DFT results

[PBEsol on r2SCAN geometries] Zr_Ti in a-Ti42C17N41, mean over sites (remark: not checked against measurements; a learned potential made the glass; sites were chosen for an easy hop of the host's atom): E_m into a neighbouring V_Ti = 1.01 eV
[PBEsol on r2SCAN geometries] Al_Ti in a-Ti47N33O20, mean over sites (remark: not checked against measurements; a learned potential made the glass; sites were chosen for an easy hop of the host's atom): E_m into a neighbouring V_Ti = 0.41 eV
[r2SCAN meta-GGA] Na on Ti's site in amorphous TiN, mean over sites (remark: not checked against measurements; a learned potential made the glass; sites were chosen for an easy hop of the host's atom): E_m into a neighbouring V_Ti = 0.44 eV
[RPBE on r2SCAN geometries] Nb_Ti in a-TiN, mean over sites (remark: not checked against measurements; a learned potential made the glass; sites were chosen for an easy hop of the host's atom): E_m into a neighbouring V_Ti = 1.95 eV
[RPBE on r2SCAN geometries] Cu_Ti in a-Ti42Si8N50, mean over sites (remark: not checked against measurements; a learned potential made the glass; other atoms move most in some hops; some hops end in hardly any well; sites were chosen for an easy hop of the host's atom): E_m into a neighbouring V_Ti = 0.38 eV